Calculated properties

intermetallic Y2NiRh (space group P21/m) / r2SCAN / unscreened intraband plasma energy: 3.84 eV / minimum unscreened ħω_p over polarizations: 3.19 eV / energy of the lowest-lying plasmon: 9.22 eV / localized surface plasmon resonance quality factor −ε_1/ε_2 at 633 nm: 0.14 / solar absorptivity of the opaque material: 42 % / daylight transmittance of a 10 nm film: 21 %
intermetallic Sc4AuGa3 (space group P4/mmm) / r2SCAN / unscreened intraband plasma energy: 3.21 eV / minimum unscreened ħω_p over polarizations: 2.09 eV / energy of the lowest-lying plasmon: 13.73 eV / localized surface plasmon resonance quality factor −ε_1/ε_2 at 633 nm: 0.11 / solar absorptivity of the opaque material: 41 % / daylight transmittance of a 10 nm film: 23 %
B2 YbMg / r2SCAN / unscreened intraband plasma energy: 4.33 eV / energy of the lowest-lying plasmon: 10.89 eV / localized surface plasmon resonance quality factor −ε_1/ε_2 at 633 nm: 0.77 / solar absorptivity of the opaque material: 32 % / daylight transmittance of a 10 nm film: 38 % / mean imaginary part of the interband dielectric function from 800 to 2500 nm: 35
hafnium zirconium indium carbide (HfZr2InC) (space group P4/mmm) / r2SCAN / unscreened intraband plasma energy: 3.32 eV / minimum unscreened ħω_p over polarizations: 3.18 eV / energy of the lowest-lying plasmon: 16.53 eV / solar absorptivity of the opaque material: 51 % / daylight transmittance of a 10 nm film: 22 % / width of the hyperbolic frequency range: 0.00 eV
intermetallic Mg2CuIn2 (space group Ibam) / r2SCAN / unscreened intraband plasma energy: 6.34 eV / minimum unscreened ħω_p over polarizations: 5.63 eV / energy of the lowest-lying plasmon: 11.31 eV / localized surface plasmon resonance quality factor −ε_1/ε_2 at 633 nm: 1.7 / solar absorptivity of the opaque material: 15 % / daylight transmittance of a 10 nm film: 19 %
Hf3Ga (space group Cmcm) / r2SCAN / unscreened intraband plasma energy: 3.92 eV / minimum unscreened ħω_p over polarizations: 2.39 eV / energy of the lowest-lying plasmon: 17.10 eV / solar absorptivity of the opaque material: 44 % / daylight transmittance of a 10 nm film: 22 % / width of the hyperbolic frequency range: 0.00 eV
intermetallic Ba2ZnGa2 (space group C2/m) / r2SCAN / unscreened intraband plasma energy: 2.32 eV / minimum unscreened ħω_p over polarizations: 2.19 eV / energy of the lowest-lying plasmon: 10.03 eV / solar absorptivity of the opaque material: 48 % / daylight transmittance of a 10 nm film: 26 % / width of the hyperbolic frequency range: 0.00 eV
rubidium actinium tantalum oxide (Rb2AcTa2O7) (space group I4/mmm) / r2SCAN / unscreened intraband plasma energy: 2.53 eV / minimum unscreened ħω_p over polarizations: 0.05 eV / energy of the lowest-lying plasmon: 1.66 eV / onset of interband transitions: 0.65 eV / transparency window width above the plasmon energy: 3.63 eV / solar absorptivity of the opaque material: 74 %
intermetallic BaPdPtGa5 (space group Imm2) / r2SCAN / unscreened intraband plasma energy: 4.81 eV / minimum unscreened ħω_p over polarizations: 3.95 eV / energy of the lowest-lying plasmon: 12.64 eV / localized surface plasmon resonance quality factor −ε_1/ε_2 at 633 nm: 0.49 / solar absorptivity of the opaque material: 35 % / daylight transmittance of a 10 nm film: 25 %
Cm (space group Fm-3m) / r2SCAN / unscreened intraband plasma energy: 3.98 eV / localized surface plasmon resonance quality factor −ε_1/ε_2 at 633 nm: 0.37 / solar absorptivity of the opaque material: 37 % / daylight transmittance of a 10 nm film: 22 % / mean imaginary part of the interband dielectric function from 800 to 2500 nm: 38
niobium gold gallium carbide (Nb4AuGaC2) (space group P-6m2) / r2SCAN / unscreened intraband plasma energy: 3.74 eV / minimum unscreened ħω_p over polarizations: 1.69 eV / energy of the lowest-lying plasmon: 17.38 eV / localized surface plasmon resonance quality factor −ε_1/ε_2 at 633 nm: 0.02 / solar absorptivity of the opaque material: 43 % / daylight transmittance of a 10 nm film: 24 %
ScRuIrSi2 (space group I-4m2) / r2SCAN / unscreened intraband plasma energy: 4.98 eV / minimum unscreened ħω_p over polarizations: 4.39 eV / energy of the lowest-lying plasmon: 18.58 eV / solar absorptivity of the opaque material: 47 % / daylight transmittance of a 10 nm film: 27 % / width of the hyperbolic frequency range: 0.00 eV
calcium nickel phosphide (CaNi6P4) (space group P-6m2) / r2SCAN / unscreened intraband plasma energy: 3.54 eV / minimum unscreened ħω_p over polarizations: 3.32 eV / energy of the lowest-lying plasmon: 19.56 eV / localized surface plasmon resonance quality factor −ε_1/ε_2 at 633 nm: 0.04 / solar absorptivity of the opaque material: 46 % / daylight transmittance of a 10 nm film: 36 %
intermetallic Cu5In (space group P-62m) / r2SCAN / unscreened intraband plasma energy: 8.16 eV / minimum unscreened ħω_p over polarizations: 7.73 eV / energy of the lowest-lying plasmon: 12.25 eV / localized surface plasmon resonance quality factor −ε_1/ε_2 at 633 nm: 3.0 / solar absorptivity of the opaque material: 20 % / daylight transmittance of a 10 nm film: 43 %
La7Ni3 (space group P63mc) / r2SCAN / unscreened intraband plasma energy: 1.86 eV / minimum unscreened ħω_p over polarizations: 1.72 eV / energy of the lowest-lying plasmon: 10.43 eV / localized surface plasmon resonance quality factor −ε_1/ε_2 at 633 nm: 0.43 / solar absorptivity of the opaque material: 33 % / daylight transmittance of a 10 nm film: 23 %
silver palladium chloride (Ag2PdCl5) (space group Cmcm) / r²SCAN+rVV10 / unscreened intraband plasma energy: 2.33 eV / minimum unscreened ħω_p over polarizations: 0.21 eV / energy of the lowest-lying plasmon: 2.33 eV / onset of interband transitions: 0.52 eV / transparency window width above the plasmon energy: 0.16 eV / solar absorptivity of the opaque material: 66 %
intermetallic ScGa2 (space group Cmmm) / r2SCAN / unscreened intraband plasma energy: 4.87 eV / minimum unscreened ħω_p over polarizations: 4.36 eV / energy of the lowest-lying plasmon: 14.49 eV / localized surface plasmon resonance quality factor −ε_1/ε_2 at 633 nm: 0.14 / solar absorptivity of the opaque material: 37 % / daylight transmittance of a 10 nm film: 18 %
copper gallium telluride (CuGa2Te4) (space group P-42m) / r²SCAN+rVV10 / unscreened intraband plasma energy: 2.85 eV / minimum unscreened ħω_p over polarizations: 2.23 eV / energy of the lowest-lying plasmon: 15.87 eV / solar absorptivity of the opaque material: 68 % / daylight transmittance of a 10 nm film: 63 % / width of the hyperbolic frequency range: 0.20 eV
LaAu7Ga5 (space group Imm2) / r2SCAN / unscreened intraband plasma energy: 3.98 eV / minimum unscreened ħω_p over polarizations: 3.25 eV / energy of the lowest-lying plasmon: 11.99 eV / localized surface plasmon resonance quality factor −ε_1/ε_2 at 633 nm: 0.96 / solar absorptivity of the opaque material: 26 % / daylight transmittance of a 10 nm film: 22 %
intermetallic MnRhGa2 (space group P4/mmm) / r2SCAN / unscreened intraband plasma energy: 4.07 eV / energy of the lowest-lying plasmon: 15.97 eV / localized surface plasmon resonance quality factor −ε_1/ε_2 at 633 nm: 0.03 / solar absorptivity of the opaque material: 39 % / daylight transmittance of a 10 nm film: 21 % / mean imaginary part of the interband dielectric function from 800 to 2500 nm: 51
intermetallic CrRh4 (space group I4/m) / r2SCAN / unscreened intraband plasma energy: 6.61 eV / minimum unscreened ħω_p over polarizations: 6.54 eV / energy of the lowest-lying plasmon: 9.33 eV / localized surface plasmon resonance quality factor −ε_1/ε_2 at 633 nm: 0.63 / solar absorptivity of the opaque material: 24 % / daylight transmittance of a 10 nm film: 10 %
Ca2Cu5Zn5 (space group Pmmm) / r2SCAN / unscreened intraband plasma energy: 6.72 eV / minimum unscreened ħω_p over polarizations: 5.94 eV / energy of the lowest-lying plasmon: 11.90 eV / localized surface plasmon resonance quality factor −ε_1/ε_2 at 633 nm: 2.4 / solar absorptivity of the opaque material: 20 % / daylight transmittance of a 10 nm film: 47 %
intermetallic Sr3Pt2Sn3 (space group Cmcm) / r2SCAN / unscreened intraband plasma energy: 3.24 eV / minimum unscreened ħω_p over polarizations: 2.25 eV / energy of the lowest-lying plasmon: 11.71 eV / solar absorptivity of the opaque material: 49 % / daylight transmittance of a 10 nm film: 36 % / width of the hyperbolic frequency range: 0.00 eV
Sc3Ir4Zn (space group P4/mmm) / r2SCAN / unscreened intraband plasma energy: 5.26 eV / minimum unscreened ħω_p over polarizations: 5.06 eV / energy of the lowest-lying plasmon: 13.40 eV / localized surface plasmon resonance quality factor −ε_1/ε_2 at 633 nm: 0.41 / solar absorptivity of the opaque material: 41 % / daylight transmittance of a 10 nm film: 34 %
silver fluoride (Ag3F) (space group P21/m) / r2SCAN / unscreened intraband plasma energy: 4.80 eV / minimum unscreened ħω_p over polarizations: 3.19 eV / energy of the lowest-lying plasmon: 2.59 eV / onset of interband transitions: 2.61 eV / transparency window width above the plasmon energy: 0.02 eV / localized surface plasmon resonance quality factor −ε_1/ε_2 at 633 nm: 0.54
Ti5As2S (space group Pbam) / r2SCAN / unscreened intraband plasma energy: 2.42 eV / minimum unscreened ħω_p over polarizations: 2.22 eV / energy of the lowest-lying plasmon: 20.14 eV / localized surface plasmon resonance quality factor −ε_1/ε_2 at 633 nm: 0.02 / solar absorptivity of the opaque material: 42 % / daylight transmittance of a 10 nm film: 22 %
intermetallic Zr5Co2 (space group C2/c) / r2SCAN / unscreened intraband plasma energy: 1.76 eV / minimum unscreened ħω_p over polarizations: 1.50 eV / energy of the lowest-lying plasmon: 16.45 eV / solar absorptivity of the opaque material: 41 % / daylight transmittance of a 10 nm film: 19 % / width of the hyperbolic frequency range: 0.00 eV
calcium palladium phosphide (CaPd5P) (space group P4/mmm) / r2SCAN / unscreened intraband plasma energy: 3.92 eV / minimum unscreened ħω_p over polarizations: 3.76 eV / energy of the lowest-lying plasmon: 6.16 eV / onset of interband transitions: 0.33 eV / solar absorptivity of the opaque material: 45 % / daylight transmittance of a 10 nm film: 23 %
lanthanum nickel ruthenium phosphide (LaNiRuP2) (space group I-4m2) / r2SCAN / unscreened intraband plasma energy: 3.06 eV / minimum unscreened ħω_p over polarizations: 2.66 eV / energy of the lowest-lying plasmon: 16.56 eV / solar absorptivity of the opaque material: 44 % / daylight transmittance of a 10 nm film: 30 % / width of the hyperbolic frequency range: 0.00 eV
intermetallic CaIn2Bi5 (space group I4/mmm) / r²SCAN+rVV10 / unscreened intraband plasma energy: 6.19 eV / minimum unscreened ħω_p over polarizations: 5.90 eV / energy of the lowest-lying plasmon: 12.54 eV / localized surface plasmon resonance quality factor −ε_1/ε_2 at 633 nm: 1.1 / solar absorptivity of the opaque material: 21 % / daylight transmittance of a 10 nm film: 17 %
yttrium niobium boride (YNbB4) (space group P6/mmm) / r2SCAN / unscreened intraband plasma energy: 4.50 eV / minimum unscreened ħω_p over polarizations: 3.47 eV / energy of the lowest-lying plasmon: 20.33 eV / solar absorptivity of the opaque material: 45 % / daylight transmittance of a 10 nm film: 23 % / width of the hyperbolic frequency range: 0.00 eV
CsEuS2 (space group P63/mmc) / r²SCAN+rVV10 / unscreened intraband plasma energy: 1.15 eV / minimum unscreened ħω_p over polarizations: 0.37 eV / energy of the lowest-lying plasmon: 9.03 eV / solar absorptivity of the opaque material: 84 % / daylight transmittance of a 10 nm film: 85 % / width of the hyperbolic frequency range: 0.13 eV